Computed values

According to r2SCAN, anatase TiO2 (I41/amd) with Sb on 1.56% of the Ti sites (4.6×10²⁰ cm⁻³) (periodic array of neutral dopants, at the undoped r2SCAN lattice) (remark: not checked against measurements) has a Δ(E<sub>F</sub> − E<sub>CBM</sub>) on switching on spin-orbit coupling for the pristine host in the rigid-band approximation (RBA) at the same n-type carrier density of 0.000 eV.
At the r2SCAN level, GaP:Be (F-43m, N_Be = 7.7×10²⁰ cm⁻³, 3.12% of Ga sites) (periodic charge-neutral doping, pristine r2SCAN lattice constants) (remark: not checked against measurements) shows a SOC correction to E<sub>V</sub> − E<sub>F</sub> in a rigid-band model of the pristine host at equal hole density of 0.026 eV.
According to r2SCAN on r2SCAN+rVV10 geometries, MoS<sub>2</sub> (2H polytype, P63/mmc) containing 7.7×10²⁰ Re atoms per cm³ on 4.17% of its Mo lattice sites (undoped r2SCAN+rVV10 cell shape and volume, layered bulk with periodically placed neutral dopants) (remark: not checked against measurements) has a Δ(E<sub>F</sub> − E<sub>CBM</sub>) on switching on spin-orbit coupling for the pristine host in the rigid-band approximation (RBA) at the same n-type carrier density of 0.000 eV.
At the r2SCAN on r2SCAN+rVV10 geometries level, Cl_Se-substituted γ-InSe (R3m) at an Cl fraction of 6.25% on the Se site, 1.1×10²¹ cm⁻³ (bulk layered crystal, periodic array of neutral dopants, site beside 3 In (in its layer's upper half, along z), at the undoped r2SCAN+rVV10 lattice) (remark: not checked against measurements) shows a Δ(E<sub>F</sub> − E<sub>CBM</sub>) on switching on spin-orbit coupling for the pristine host in the rigid-band approximation (RBA) at the same n-type carrier density of -0.006 eV.